DFT results

gaseous W(CF3)Cl5, name: pentachloro(trifluoromethyl)tungsten
functional: ωB97M-V//ωB97X-D3(BJ)
W 5d share of the extra electron's orbital in the relaxed anion: 66 %
Cl 3p share of the extra electron's orbital in the relaxed anion: 31 %
root-mean-square radius of the extra electron's orbital in the relaxed anion: 1.7 Å